Simulation summary

At the BEEF-vdW on rev-vdW-DF2 geometries level, an ordered monolayer of the phosphonic acid C7H9O3P (R-PO(OH)2 → RPO3H* + H*, R = benzyl, H* on a surface anion) on clean monoclinic HfO2(-111) (remark: this kind of calculation missed its lab check; at one density or more, a proton has passed between the heads, so the equation gives their average form; at one density or more, protons moved, so the layer isn't quite the equation's product) shows a packing density with the lowest energy per molecule (out of 2.29 and 4.58) of 2.29 molecules/nm². According to optB88-vdW on rev-vdW-DF2 geometries, an ordered monolayer of the silanetriol C4H12O3Si (O-H* + R-Si(OH)3 → O-Si(OH)2R* + H2O, R = butyl) on 4H-SiC(0001), with one OH on each top Si atom (remark: this kind of calculation missed its lab check; on the hexagonally stacked one of this polytype's two terraces; the silanes aren't cross-linked) has a packing density with the lowest energy per molecule (out of 3.49, 4.07 and 4.88) of 3.49 molecules/nm².